{"compound": "1T-HfS2 (monolayer, free-standing), defect: Al adatom", "method": "r²SCAN+rVV10+SOC", "remark": "a shallow level, mostly set by the cell's size; depends on the cell's size; such values missed their lab check", "(+/0) charge transition level above the VBM [eV]": 1.32, "(+/0) charge transition level below the CBM [eV]": 0.24, "defect level ε(+1/0) with respect to the vacuum level [eV]": -5.32}